With PBEsol, we obtain for CoNi5O8 in F-43m (-1% biaxial strain in the (111) plane) (remark: doubtful) a theoretical E_gap of 0.0 eV.
Calculations on the barium lead scandium oxide BaPbSc4O8 in #216 with SevenNet-0 (machine-learned potential) yield a bulk elastic modulus of 116 GPa.
Calculations on Ba2BiOPZn2 in #8 with HSE06 yield an average Bi-site bond length (3 nearest neighbors) of 2.790 Å.
With r2SCAN, we obtain for CO2 in Pnma a directional harmonic mean hole mass ⟨1/m_h*⟩⁻¹ of 4.194 m_0.